{"formula": "Sc4SnO", "sg": "C2/c", "xc": "DFT-r2SCAN", "V_zz(Sn) [×10²¹ V/m²]": 24.0, "electric field gradient asymmetry η at the tin nucleus": 0.22, "V_zz(O) [×10²¹ V/m²]": -0.65, "electric field gradient asymmetry η at the oxygen nucleus": 0.79, "O quadrupolar coupling magnitude [MHz]": 0.401, "highest O NQR frequency [MHz]": 0.110}
{"formula": "Ca4Zn3Ga5", "sg": "Pm", "xc": "DFT-r2SCAN", "rigidity modulus [GPa]": 42.2, "Young modulus [GPa]": 101, "Poisson's ratio": 0.20, "mass density [g/cm3]": 4.71, "incompressibility K [GPa]": 55.4, "elastic anisotropy (universal index)": 0.26}
{"formula": "Au4Ga", "sg": "Cmmm", "xc": "DFT-r2SCAN", "worst-axis ρ_0λ [×10⁻¹⁶ Ω m²]": 11.3}
{"formula": "NaPbTaO5", "sg": "C2/c", "xc": "r²SCAN shifted to the HSE06 gap", "long-wavelength index of refraction": 2.10, "ε_∞": 4.42, "n(589 nm)": 2.23, "optical birefringence (λ → ∞)": 0.099, "Δn at 589 nm": 0.142, "direct absorption edge (α = 1 μm⁻¹) [eV]": 2.93}
{"formula": "Fe2RhSe4", "sg": "C2/m", "xc": "r²SCAN+rVV10", "orbital-resolved DOS at E_F for Fe 3d (eV⁻¹ per Fe atom)": 0.66, "orbital-resolved DOS at E_F for Rh 4d (eV⁻¹ per Rh atom)": 0.42, "orbital-resolved DOS at E_F for Se 4p (eV⁻¹ per Se atom)": 0.26}
{"formula": "KBaTaO4", "sg": "I4mm", "xc": "DFT-r2SCAN", "electron effective mass in the ab plane [m₀]": 0.32}
{"formula": "Sc2Se3", "sg": "R-3", "xc": "DFT-r2SCAN", "conduction-band density-of-states effective mass [m₀]": 6.6, "effective density of states for electrons at room temperature [cm⁻³]": 4.3e+20, "energy of the next conduction band above the lowest one [eV]": 0.27, "hole effective mass m_h* [m₀]": 0.50, "DOS effective mass m*_DOS (holes) [m₀]": 0.89, "effective density of states for holes at room temperature [cm⁻³]": 2.1e+19}
{"formula": "RbNa2PuI6", "sg": "R3", "xc": "r²SCAN+U", "Rb 4p PDOS per atom integrated over occupied states": 6.0, "centroid of the occupied Rb 4p PDOS (E_VBM = 0) [eV]": -9.98, "Pu 6d PDOS per atom integrated over occupied states": 2.0, "Pu 5f PDOS per atom integrated over occupied states": 5.3, "centroid of the occupied Pu 5f PDOS (E_VBM = 0) [eV]": -0.74, "I 5p PDOS per atom integrated over occupied states": 5.5}